DFT results

| Crystal | Symmetry | Functional | Result | expt. |
|---|---|---|---|---|
| La6Ag2C | P21/c | DFT-r2SCAN | E_f -0.18 eV/atom | - |
| Sc4GeSbSe2 | P2/m | DFT-r2SCAN | density of states at the Fermi level with spin-orbit coupling 0.27 per eV per atom | - |
| Sn2B2O5 | P1 | DFT-r2SCAN | E_f -2.03 eV/atom | - |
| Al4Pd6Ca | P-6m2 | DFT-r2SCAN | interband ε_2 at 3 eV 10; interband ε_2 at 5 eV 5.5 | - |
| Zn2Br3Cl | Pmm2 | r2SCAN+rVV10 | n(Zn 3d) per atom summed over filled states 10; Zn 3d-band center vs. VBM (occupied states) -5.69 eV; n(Br 4p) per atom summed over filled states 5.6; Br 4p-band center vs. VBM (occupied states) -1.75 eV; n(Cl 3p) per atom summed over filled states 5.6; Cl 3p-band center vs. VBM (occupied states) -2.40 eV | - |
| Al2RhTi3C | Fd-3m | DFT-r2SCAN | ε′(633 nm) 0.40; ε_2 at 633 nm 17 | - |
| ZnTa2O6 | Pbcn | GW (G₀W₀@r2SCAN) | calculated E_g^dir 5.07 eV; quasiparticle weight at the valence band maximum 0.76; spectral weight of the quasiparticle peak at the CBM 0.80; calculated fundamental gap including spin–orbit effects 4.94 eV; calculated direct band gap with SOC 5.00 eV | band gap 4.36 eV |
| IrWNb14 | Cmmm | DFT-r2SCAN | cell volume per atom 17.5 A^3/atom | - |
| Ti2Fe3As2 | R3m | DFT-r2SCAN | electron effective mass for density of states calculations 27 m_0; conduction-band effective DOS at 300 K 3.5e+21 cm⁻³; energy separation to the next conduction band 0.00 eV; m_h 0.84 m_0; density-of-states mass m_d* for holes 1.9 m_0; effective DOS N_v (T = 300 K) 6.3e+19 cm⁻³ | - |
| AuRhNiSc | Pmmm | DFT-r2SCAN | density of states at the Fermi level with spin-orbit coupling 0.73 per eV per atom | - |
| GaWCo2 | P4/mmm | r2SCAN + SOC | local orbital moment on Co for spin quantisation along the c axis 0.074 Bohr magnetons; orbital moment of Co for a-axis magnetisation 0.078 Bohr magnetons | - |
| Ca5Ni | Pnma | DFT-r2SCAN | ω_p 2.44 eV; rms band velocity at the Fermi level 3.16 ×10⁵ m/s; product of resistivity and mean free path 28.1 ×10⁻¹⁶ Ω m²; ħω_p,min 2.30 eV; maximum plasma frequency 2.65 eV; product of resistivity and electron mean free path along the most favourable axis 24.6 ×10⁻¹⁶ Ω m² | - |
| NiFe4 | Fmmm | DFT-r2SCAN | E_f -0.02 eV/atom | - |
| V2PtTe6 | C2/m | r2SCAN+rVV10 | magnitude of the V spin magnetic moment with spin-orbit coupling 0.71 Bohr magnetons | - |
| MoTaZr2 | P4mm | DFT-r2SCAN | (ρλ)_max (worst transport axis) 14.6 ×10⁻¹⁶ Ω m² | - |
| Ba3AuIn2 | C2/c | DFT-r2SCAN | EFG V_zz (In) -7.06 ×10²¹ V/m²; In-site field-gradient asymmetry parameter 0.92; magnitude of C_Q(In) 132 MHz; highest ν_NQR(In) 20.4 MHz | - |
| PdMgNaCl6 | C2/c | DFT-r2SCAN | Pd–Cl nearest-neighbor distance 2.32 angstrom; Mg–Cl nearest-neighbor distance 2.46 angstrom; Na–Cl nearest-neighbor distance 2.78 angstrom | - |
| ZnAgZr | C2/m | DFT-r2SCAN | ω_p 3.66 eV; rms band velocity at the Fermi level 4.01 ×10⁵ m/s; product of resistivity and mean free path 16.0 ×10⁻¹⁶ Ω m²; ħω_p,min 3.29 eV; maximum plasma frequency 3.96 eV; product of resistivity and electron mean free path along the most favourable axis 13.9 ×10⁻¹⁶ Ω m² | - |
| Rh4MgCa2P3 | P-4m2 | DFT-r2SCAN | K_0 136 GPa | - |
| IrPbK3O6 | R-3c | DFT-r2SCAN | max. atomic-sphere spin moment m_s 0.83 Bohr magnetons; average spin splitting within 1 eV below the valence band maximum 0.002 eV; avg. spin splitting (CBM to CBM + 1 eV) 0.006 eV; stabilization energy of the best altermagnetic state over the best competing magnetic state 2.4 meV per magnetic atom | - |
| Sc4AsS3 | Cmmm | DFT-r2SCAN | ε′(633 nm) -0.56; ε_2 at 633 nm 2.4 | - |
| CuNi3 | P-6m2 | DFT-r2SCAN | average QTAIM charge of Ni -0.01 e; average QTAIM charge of Cu 0.02 e | - |
| Sr2CuH2Se4O12 | P-1 | r2SCAN+U | n(Cu 3d) per atom summed over filled states 9.2; Cu 3d-band center vs. VBM (occupied states) -3.23 eV; n(H 1s) per atom summed over filled states 0.3; H 1s-band center vs. VBM (occupied states) -6.61 eV; n(Se 4p) per atom summed over filled states 2.1; Se 4p-band center vs. VBM (occupied states) -4.67 eV | - |
| Ir2Sr2Ge2B | C2/m | DFT-r2SCAN | (ρλ)_max (worst transport axis) 78.4 ×10⁻¹⁶ Ω m² | - |
| MoVCsF6 | Imma | r2SCAN+U | hole mass along the a-axis 2.1 m_0 | - |
| MnTi6Te2 | P-62m | DFT-r2SCAN | K_0 114 GPa | - |
| ReNa2F6 | P42/mnm | DFT-r2SCAN | effective mass of conduction electrons within the a–b plane 49 m_0; effective electron mass in the c direction 37 m_0 | - |
| Na2BeH4 | Pnma | r2SCAN shifted to the HSE06 gap | index of refraction along a at a wavelength of 589 nm 1.69; refractive index for 589 nm light polarised parallel to the b-axis 1.70; RI at 589 nm (along c) 1.70 | - |
| CoMn | R-3m | DFT-r2SCAN | shortest Co–Co distance 2.47 angstrom; Mn–Co nearest-neighbor distance 2.53 angstrom | - |
| DyTbI6 | C2 | r2SCAN+rVV10 | cell volume per atom 42.5 A^3/atom | - |
| AlGa2Ir | Cmcm | DFT-r2SCAN | CIELAB lightness 74; CIELAB a* -2; yellowness (b*) 0.00; CIELAB chroma C* 2 | - |
| PdRuNiTa | Pmmm | DFT-r2SCAN | reflectance at a wavelength of 450 nm 63 %; reflectance at a wavelength of 550 nm 64 %; reflectance at a wavelength of 633 nm 64 %; reflectance at a wavelength of 650 nm 64 % | - |